DFT results

formula, symmetry, theory, bulk modulus [GPa]
V2SiO5, #2, r²SCAN, 160
AlVMoO7, #62, r2SCAN+U, 88